| crystal | case | theory | remark | result |
|---|---|---|---|---|
| +2 charge state of the peroxide created when holes self-trap in amorphous 2:1:2 In-Ga-Zn oxide | on atoms up to a few Å from a valence-band-edge O atom initially bound to Zn at 1.98 Å and to In at 2.13 and 2.14 Å, Fermi energy at the conduction band edge, with respect to the perfect film | HSE06 hybrid DFT | a learned potential made the glass; not checked against measurements, and a related check on crystals missed; one site in one model | E_form, charge state +2 2.18 eV |
| wurtzite-phase Zn0.67Mg0.33O (0001) layer between two grounded Ti-terminated TiN (111) contacts | film thickness 8 cation layers, ordered zigzag chains of the minor cation, B1-TiN constrained to the film's in-plane lattice, one domain | PBEsol on r²SCAN+rVV10 geometries | the same calculation in HSE06 missed its lab check; the electrode is strained by up to 6.1%; an interface reacted; carriers spilled into the film in r2SCAN+rVV10, so barriers and fields reflect a pinned band edge, not the interface | E_C − E_F at the interface that the polarisation points away from -1.20 eV; Φ_n (P pointing toward the interface) 0.04 eV; hole SBH at the interface on the tail side of the polarization vector 2.79 eV; p-type Schottky barrier with polarisation pointing towards the interface 1.55 eV |
| Cl on Zr's site in free-standing monolayer ZrNCl (β) | - | dielectric-dependent range-separated hybrid r²SCAN | the same atoms are lower as another defect; such values missed their lab check | trap level E_t − E_v (0/+) 1.22 eV; donor ionization energy (0/+) 2.66 eV; ε(+1/0) − E_vac -6.75 eV; acceptor ionization energy (-/0) 1.66 eV; trap depth E_c − E_t (-/0) 2.23 eV; ε(0/-1) − E_vac -6.31 eV |
| clean AlN(10-10) slab | O atom (bonded to H and C, and to Al of the surface) of intact adsorbed iPrOH, surface coverage 1.08 nm⁻² | r²SCAN on r²SCAN+rVV10 geometries | at best metastable, as a reacted form is lower | ground-state QTAIM charge of O -1.31 e; final-state Bader charge of O, including the core-hole charge -0.89 e; adsorbate Bader electron gain in the core-hole state (overstates charge transfer) 0.17 |